Sn2GeSi7 [R3m] by DFT (r2SCAN) => D(E) averaged from about 0.2 eV below to about 0.2 eV above EF 0.057 states/eV per atom